Calculated properties

compound	symmetry	case	method	remark	smallest-magnitude principal value of the ⁵⁵Mn hyperfine tensor [MHz]	⁵⁵Mn principal HFCC A_ii (intermediate in magnitude) [MHz]	strongest principal component of the manganese-55 hyperfine interaction [MHz]	contact hyperfine coupling of manganese-55 arising from core spin polarization [MHz]
wurtzite GaN	P63mc	Mn on Ga's site, charge +2, spin 1, about C3v symmetry, nucleus: Mn with 4 N at 1.81 Å, part of the defect and with the most spin	DFT-HSE06	transition-metal guests' couplings missed their lab check; the orbital term is left out, and may be large	-65.8	-73.1	-73.1	-279
β-Si3N4	P63/m	Mn on Si's site, charge +1, spin 1, about Cs symmetry, nucleus: Mn with 4 N at 1.74 to 1.78 Å, part of the defect and with the most spin	DFT-HSE06	transition-metal guests' couplings missed their lab check; the orbital term is left out, and may be large	-45.3	-60.6	-147	-246